Simulation summary

When the gas-phase reaction SnMe3(NiPr2) → SnMe3(NHiPr) + propene is calculated with transition-state theory on ωB97M-V//PBE0-D3(BJ) (remark: not checked against measurements), the decadic logarithm of k∞ in s⁻¹ at a temperature of 200 °C is -15.1, the decadic logarithm of k∞ in s⁻¹ at a temperature of 300 °C is -10.1 and the decadic logarithm of k∞ in s⁻¹ at a temperature of 400 °C is -6.6.

When SiI2CH3 adsorbed on Si-terminated C49-TiSi2(021) (axes a < c < b) is calculated with r2SCAN+rVV10//rev-vdW-DF2 (remark: the same calculation in rev-vdW-DF2 missed its lab check), the formation energy relative to CH4(g), SiH4(g), HI(g) and H2(g) is -2.40 eV.

We ran PBE0-D3(BJ)/SMD//B3LYP-D4 on Y–O bond cleavage in YF2(H2O)-OY(OH)2(H2O) (a cluster model of Y2O3) by F⁻ in aqueous solution (microsolvated by 3 extra waters, 1 mol/L etchant, metal binds the entering ligand first) (remark: this method missed its lab check; the metal has fewer neighbors than in many solids, so may react far more easily than its film; the metal may hold too few waters; ωB97M-V's barriers on metals are below measured ones; forms with a further bridge, which can be much lower, were left out) and found that its Gibbs free energy of activation ΔG‡ at 25 °C for the greatest climb from the reactants or any previously reached minimum is 38.7 kJ/mol and its log₁₀(k_TST/s⁻¹) per bond (25 °C, [etchant] = 1 M) is 6.0.

When the etch step (*Si)2GeF2 + HF(g) → (*Si)GeF3 + *SiH (HF breaking the Ge-Si back bond; once the site has reacted with 1 F2; Ge in place of the reacting Si atom) on (2×1)-reconstructed Si(100) carrying one F on every dimer atom (lateral cell area of 1.18 nm²) is calculated with ωB97M-V//r2SCAN+rVV10 with a CCSD(T) cluster correction (remark: r2SCAN+rVV10 missed its lab check on barriers), the activation energy Ea, referenced to the adsorbed state is 2.19 eV, the ETS − E_separated reactants is 1.85 eV, the reverse barrier is 2.07 eV and the overall activation energy, taken as the largest climb from any state to a later one is 2.19 eV.